DFT results

* RuZr3(021) surface [Cmcm]: DFT-r2SCAN surface energy 1.82 J/m2
* PdIn [Pm-3m], (110) surface: DFT-r2SCAN surface energy 0.88 J/m2
* CoNb3(100) surface [Pm-3n]: DFT-r2SCAN surface energy 2.60 J/m2
* Zr2LiSb3(110) surface [P-4m2]: r2SCAN+rVV10 surface energy 0.89 J/m2
* SrZnSb2 [Pnma], (210) surface: r2SCAN+rVV10 surface energy 0.61 J/m2
* In8MgLi2(101) surface [P4/mmm]: DFT-r2SCAN surface energy 0.53 J/m2
* HgNa2S2(100) surface [P21/c]: r2SCAN+rVV10 surface energy 0.28 J/m2
* ZnAg2SiTe4(110) surface [I-4]: DFT-r2SCAN surface energy 0.42 J/m2